Calculated properties

DFT-HSE06 run on Pt3S2TeSe3, isolated sheet (remark: doubtful: it includes the strain energy of another functional's geometry) finished: ΔE_mix vs. isostructural 2D Pt3S2Se4 and 2D Pt3S2Te4 = 6.485 meV/atom
AM05 run on Pt3S2Te3Se, sheet (remark: doubtful: it includes the strain energy of another functional's geometry) finished: ΔE_mix vs. isostructural 2D Pt3S2Se4 and 2D Pt3S2Te4 = 7.158 meV/atom